Calculated properties

Experimentally, AgGaS2 (I-42d) has a band gap of 2.73 eV (chalcopyrite, 300 K).
Task: estimate the PBE0@PBE result for chalcopyrite AgGaS₂ in No. 122.
Answer: computed VBM–CBM gap 2.7 eV

Task: estimate the PBE0 result for Br₄GaNa in No. 63.
Answer: computed VBM–CBM gap 5.2 eV

Q: What does PBE0 give for LuO₇Sc₂Ta in No. 20?
A: The computed VBM–CBM gap is 5.7 eV.

In the lab, CaF2 (Fm-3m) shows a band gap of 12.0 eV (approximate value).
Task: estimate the PBEsol result for fluorite CaF₂.
Answer: computed VBM–CBM gap 7.2 eV

Task: estimate the PBE result for a (101̄0)-oriented surface of NiAs-type MnSb in No. 194 (7.1 Å film).
Answer: computed VBM–CBM gap 0.0 eV

Experimentally, AgAlTe2 (I-42d) has a band gap of 2.27 eV (chalcopyrite, 300 K).
Q: What does PBE0 give for AgAlTe2 in I-42d?
A: The computed VBM–CBM gap is 2.6 eV.

Q: What does rVV10 give for a nanosheet of Al₂Ge₂Se₅ in No. 164 (2 layers) (remark: doubtful: the gap is so narrow that the bands may be crossed or inverted)?
A: The computed VBM–CBM gap is 0.0 eV.

Q: What does PBE give for a (0001)-oriented surface of 4H-Ge in No. 194 (6.7 Å film, hydrogen-capped)?
A: The computed VBM–CBM gap is 0.6 eV.

Q: What does PBE0@PBE give for a (010)-oriented surface of BaO₃Se in No. 11 (8.5 Å film)?
A: The computed VBM–CBM gap is 5.8 eV.

Experiment gives bulk AsFeS (P21/c) a band gap of 0.78 eV.
Task: estimate the PBEsol result for a (001)-oriented surface of arsenopyrite AsFeS (8.0 Å film) (remark: doubtful).
Answer: computed VBM–CBM gap 0.0 eV

Q: What does PBEsol give for the (110) surface of TiNiSi in F-43m (3.9 Å film) (remark: doubtful: the gap is so narrow that the bands may be crossed or inverted)?
A: The computed VBM–CBM gap is 0.1 eV.

Task: estimate the HSE06@PBE result for a (112̄0)-oriented surface of AlInO₃ in No. 161 (10.4 Å film).
Answer: computed VBM–CBM gap 3.2 eV

Q: What does PBEsol give for the (11-20) surface of NiTeSe in P3m1 (5.6 Å film)?
A: The computed VBM–CBM gap is 0.0 eV.

In the lab, CeS (Fm-3m) shows a band gap of 0 eV (cubic, metallic, no gap).
Q: What does PBE give for CeS in No. 225?
A: The computed VBM–CBM gap is 0.0 eV.

Q: What does PW91 give for a thin (101̄0)-oriented layer of Ag (about 10 Å thick, with Pd for the outermost Ag)?
A: The computed VBM–CBM gap is 0.0 eV.

Task: estimate the HSE06@PBE result for a nanosheet of AlClO in No. 59 (2 layers).
Answer: computed VBM–CBM gap 7.5 eV

Q: What does PBE+D3(BJ) give for a thin (101̄0)-oriented layer of SZn (about 13 Å thick, with Te for the outermost S)?
A: The computed VBM–CBM gap is 0.8 eV.

Q: What does GW (G₀W₀@PBE) give for InGa3P4 in Cm?
A: The computed VBM–CBM gap is 1.7 eV.

Task: estimate the HSE06@PBE result for a (112̄0)-oriented surface of Al₂AsGaP₂ in No. 156 (5.9 Å film).
Answer: computed VBM–CBM gap 1.0 eV

Experimentally, bulk InGaO3 (β-Ga2O3 type, C2/m) has a band gap of 3.3 eV (approximate).
Task: estimate the PBE result for the (0001) surface of InGaO3 in R-3 (14.3 Å film).
Answer: computed VBM–CBM gap 1.5 eV

Task: estimate the SCAN result for the (100) surface of Ga3Al2As3Sb2 in I-4m2 (8.4 Å film).
Answer: computed VBM–CBM gap 0.9 eV

In the lab, O3SnSr (perovskite, Pnma) shows an optical gap of 4.06 eV.
Q: What does PBEsol give for cubic perovskite O₃SnSr?
A: The computed VBM–CBM gap is 1.0 eV.

Measurements on bulk HfO2 (monoclinic, P21/c) find a band gap of 5.7 eV.
Q: What does PBE give for the (100) surface of HfO2 in C2/m (6.3 Å film)?
A: The computed VBM–CBM gap is 3.1 eV.

Q: What does HSEsol give for a (010) film of ScIn2AlN4 (about 8 Å thick (on the ordered crystal's own axes), with P for the outermost N)?
A: The computed VBM–CBM gap is 2.1 eV.

Q: What does PBEsol0 give for BiLa₄Pt₄Sb₃ in No. 215?
A: The computed VBM–CBM gap is 1.4 eV.

Q: What does PBE give for CNbPTa in No. 187?
A: The computed VBM–CBM gap is 0.0 eV.

Task: estimate the HSE06@PBE result for a (100)-oriented surface of CaLi₂O₄Si in No. 121 (12.6 Å film) (remark: doubtful: the cell may not be fully relaxed).
Answer: computed VBM–CBM gap 5.6 eV

When bulk AsMn (P63/mmc) is measured, the band gap is 0 eV (metallic, no gap).
Task: estimate the PBE result for a (100)-oriented surface of AsMn in No. 62 (5.4 Å film).
Answer: computed VBM–CBM gap 0.0 eV

Task: estimate the HSE06@PBE result for a nanosheet of Mo₂S₆W in No. 8 (2 layers).
Answer: computed VBM–CBM gap 1.8 eV

Task: estimate the vdW-DF-cx result for CN₂Nb₂Ta in No. 71.
Answer: computed VBM–CBM gap 0.0 eV

In the lab, bulk BN (hexagonal, P63/mmc) shows a band gap of 6.0 eV (direct).
Task: estimate the HSE06@PBE result for a (112̄0)-oriented surface of wurtzite BN (3.8 Å film).
Answer: computed VBM–CBM gap 3.6 eV

Q: What does LDA give for BaPb2Zr2TiO9 in P3m1?
A: The computed VBM–CBM gap is 2.5 eV.